DFT results

With HSE12, we obtain for a P substitutional on Si (site 1 of 7) in Sn4Ge5Si7 [Cm] (1 in every 14 substituted) an electronic DOS in a window of about ±0.4 eV centered on the Fermi energy of 0.143 states/eV per atom.